First-principles data

r2SCAN+rVV10 + harmonic transition-state theory on rescaled rev-vdW-DF2 geometries and vibrations run on inward diffusion of N at the Si-terminated C49-TiSi2(021) surface, axes a < c < b, the most weakly bound atom of an adsorbed layer of 4.9 N atoms/nm² (4 per cell), with the others left on the surface, from its most stable site on the surface to that up to 2.37 Å deep (remark: not checked against measurements; the real surface would probably be partly covered by its own adatoms) finished: log₁₀(k/s⁻¹) at 200 °C = -4.1, log₁₀(k/s⁻¹) at 300 °C = -1.1, log₁₀(k/s⁻¹) at 400 °C = 1.0
transition-state theory on r2SCAN+rVV10 run on a-Ga2O3, reaction Ga-O + NH3 → Ga-NH2 + H-O of one molecule with one Ga-O bond, at one 1.78 Å bond picked for a low transition state, with the attacked Ga bonded to 4 O, and the leaving O to 2 Ga at an angle of 140° to the bond (remark: not checked against measurements; a learned potential made the glass; other bonds change too; the search is unsure in glasses with a metal; the attacked bond doesn't fully break; no tunnelling or back reaction) finished: intrinsic rate constant at 400 °C with the molecule in place at the bond (log10 of the value in s⁻¹) = 10.9, log10 of the rate in s⁻¹, normalized per bond, at the equilibrium gas loading for 1 bar and 400 °C = 2.8, intrinsic rate constant at 900 °C with the molecule in place at the bond (log10 of the value in s⁻¹) = 11.9, log10 of the rate in s⁻¹, normalized per bond, at the equilibrium gas loading for 1 bar and 900 °C = 3.6